{"formula": "Cd₃Zn₂Te₅", "sg": "I-4m2, tetragonal", "xc": "PET-OMAD-S (machine-learned potential)", "remark": "without LO-TO splitting", "highest zone-center phonon [cm⁻¹]": 187}
{"formula": "α-Mg₂C₃", "case": "+4.5% shear strain between [001] and [010]", "xc": "HISS", "theoretical smallest direct gap [eV]": 3.882}